Simulation summary

At the PBEsol + Boltzmann transport level, C54 TiSi2(001) under a thin melt-quenched Si3N4 layer (layer of 49 atoms per nm², mean of 2 samples, 157 Å² surface cell, with a the shortest axis and c the longest) (remark: the same calculation in r2SCAN missed its lab check on pure metals; a learned potential made the layer; the bare face reconstructs in this cell) shows a complement of the specularity parameter, 1 - p (0 for specular scattering) of 0.805, a Δρ·d per surface, thick-film limit, averaged over current directions of 13.27 μΩ cm nm, a surface-scattering contribution to the resistivity–thickness product per surface, thick-film limit, current along [100] of 14.81 μΩ cm nm and a surface-scattering contribution to the resistivity–thickness product per surface, thick-film limit, current along [010] of 11.73 μΩ cm nm. According to LAK + Boltzmann transport, body-centred cubic molybdenum (211) surface carrying one tantalum adatom per surface cell (146 Å² surface cell) (remark: the same calculation in r2SCAN missed its lab check) has a complement of the specularity parameter, 1 - p (0 for specular scattering) of 0.614, a Δρ·d per surface, thick-film limit, averaged over current directions of 7.28 μΩ cm nm, a surface-scattering contribution to the resistivity–thickness product per surface, thick-film limit, current along [1-1-1] of 6.74 μΩ cm nm, a surface-scattering contribution to the resistivity–thickness product per surface, thick-film limit, current along [01-1] of 7.83 μΩ cm nm, a diffuse scattering cross-section per defect, σ_diff of 36.5 Å² and an excess ρ·t over the clean surface for a normalized defect density of 1 nm⁻² of 4.33 μΩ cm nm. According to r2SCAN + Boltzmann transport, fcc Rh(110) roughened by a half-monolayer strip of its own atoms between two straight steps (steps about 15.2 Å apart, 82 Å² surface cell) (remark: this method missed its lab check) has a complement of the specularity parameter, 1 - p (0 for specular scattering) of 0.727, a Δρ·d per surface, thick-film limit, averaged over current directions of 4.34 μΩ cm nm, a surface-induced resistivity increment times thickness, Δρs·d, per surface (thick film, step-parallel transport along [1-10]) of 3.04 μΩ cm nm and a thick-film resistivity increase times thickness per surface for current along [001], perpendicular to the steps of 5.64 μΩ cm nm. At the r2SCAN + Boltzmann transport level, Al-terminated CsCl-type NiAl(100) with one adsorbed Al atom per cell (131 Å² surface cell) (remark: this method missed its lab check on pure metals) shows a complement of the specularity parameter, 1 - p (0 for specular scattering) of 0.261, a (ρ − ρ_bulk)·d per surface of a thick film of 2.97 μΩ cm nm, a diffuse scattering cross-section per defect, σ_diff of 31.3 Å² and an excess ρ·t over the clean surface for a normalized defect density of 1 nm⁻² of 3.56 μΩ cm nm. According to LAK + Boltzmann transport, fcc Cu(100) with 7.8 Al atoms per nm², deposited at random and annealed (mean of 2 samples, 102 Å² surface cell) (remark: the same calculation in r2SCAN missed its lab check; the added atoms have clustered) has a complement of the specularity parameter, 1 - p (0 for specular scattering) of 0.770 and a (ρ − ρ_bulk)·d per surface of a thick film of 8.78 μΩ cm nm. At the LAK + Boltzmann transport level, CsCl-type RuSi(110) + 1 adsorbed H atom per cell (96 Å² surface cell) (remark: the same calculation in r2SCAN missed its lab check on pure metals; a wider cell would probably scatter more) shows a complement of the specularity parameter, 1 - p (0 for specular scattering) of 0.304, a Δρ·d per surface, thick-film limit, averaged over current directions of 9.83 μΩ cm nm, a surface-scattering contribution to the resistivity–thickness product per surface, thick-film limit, current along [001] of 6.01 μΩ cm nm, a surface-scattering contribution to the resistivity–thickness product per surface, thick-film limit, current along [1-10] of 13.74 μΩ cm nm, a diffuse scattering cross-section per defect, σ_diff of 1.3 Å² and an excess ρ·t over the clean surface for a normalized defect density of 1 nm⁻² of 0.42 μΩ cm nm. According to LAK + Boltzmann transport, hcp Ru(11-20) under a thin melt-quenched SiO2 layer deposited with about 4 extra O atoms per nm² (layer of 41 atoms per nm², mean of 2 samples, 80 Å² surface cell) (remark: the same calculation in r2SCAN missed its lab check; a learned potential made the layer) has a complement of the specularity parameter, 1 - p (0 for specular scattering) of 0.832, a Δρ·d per surface, thick-film limit, averaged over current directions of 6.38 μΩ cm nm, a surface-scattering contribution to the resistivity–thickness product per surface, thick-film limit, current along [0001] of 3.27 μΩ cm nm and a surface-scattering contribution to the resistivity–thickness product per surface, thick-film limit, current along [1-100] of 9.50 μΩ cm nm. At the PBEsol + Boltzmann transport level, fcc iridium (110) surface with one adsorbed oxygen atom per cell (125 Å² surface cell) (remark: the same calculation in r2SCAN missed its lab check) shows a complement of the specularity parameter, 1 - p (0 for specular scattering) of 0.581, a Δρ·d per surface, thick-film limit, averaged over current directions of 4.03 μΩ cm nm, a surface-scattering contribution to the resistivity–thickness product per surface, thick-film limit, current along [1-10] of 3.20 μΩ cm nm, a surface-scattering contribution to the resistivity–thickness product per surface, thick-film limit, current along [001] of 4.87 μΩ cm nm, a diffuse scattering cross-section per defect, σ_diff of 11.6 Å² and an excess ρ·t over the clean surface for a normalized defect density of 1 nm⁻² of 0.80 μΩ cm nm. According to PBEsol + spin-orbit coupling + Boltzmann transport, W(110) (bcc) + 15.8 at./nm² O (random deposition + anneal) (mean of 2 samples, 114 Å² surface cell) (remark: the same calculation in r2SCAN missed its lab check) has a complement of the specularity parameter, 1 - p (0 for specular scattering) of 0.530, a Δρ·d per surface, thick-film limit, averaged over current directions of 8.35 μΩ cm nm, a surface-scattering contribution to the resistivity–thickness product per surface, thick-film limit, current along [001] of 9.60 μΩ cm nm and a surface-scattering contribution to the resistivity–thickness product per surface, thick-film limit, current along [1-10] of 7.11 μΩ cm nm. At the LAK + Boltzmann transport level, ideal flat IrAl(110) surface in the CsCl-type phase, free of adsorbates (primitive surface cell) (remark: the same calculation in r2SCAN missed its lab check on pure metals) shows a complement of the specularity parameter, 1 - p (0 for specular scattering) of 0.286, a Δρ·d per surface, thick-film limit, averaged over current directions of 13.95 μΩ cm nm, a surface-scattering contribution to the resistivity–thickness product per surface, thick-film limit, current along [001] of 1.50 μΩ cm nm, a surface-scattering contribution to the resistivity–thickness product per surface, thick-film limit, current along [1-10] of 26.27 μΩ cm nm, a 1 - p, unrelaxed (0 for a specular surface) of 0.298 and an excess resistivity × film thickness per surface, thick-film limit, assuming completely diffuse surface scattering of 48.82 μΩ cm nm. According to PBEsol + Boltzmann transport, F/CoSi2(100), Si-terminated, CaF2-type substrate, one adsorbed F atom per cell (113 Å² surface cell) (remark: the same calculation in r2SCAN missed its lab check on pure metals; the bare face reconstructs in this cell) has a complement of the specularity parameter, 1 - p (0 for specular scattering) of 0.662, a (ρ − ρ_bulk)·d per surface of a thick film of 10.94 μΩ cm nm, a diffuse scattering cross-section per defect, σ_diff of 3.0 Å² and an excess ρ·t over the clean surface for a normalized defect density of 1 nm⁻² of 0.49 μΩ cm nm. At the LAK + Boltzmann transport level, MnP-type NiSi(010) with 7.9 C atoms per nm², deposited at random and annealed (mean of 2 samples, 114 Å² surface cell) (remark: the same calculation in r2SCAN missed its lab check on pure metals) shows a complement of the specularity parameter, 1 - p (0 for specular scattering) of 0.715, a Δρ·d per surface, thick-film limit, averaged over current directions of 15.55 μΩ cm nm, a surface-scattering contribution to the resistivity–thickness product per surface, thick-film limit, current along [100] of 11.96 μΩ cm nm and a surface-scattering contribution to the resistivity–thickness product per surface, thick-film limit, current along [001] of 19.15 μΩ cm nm.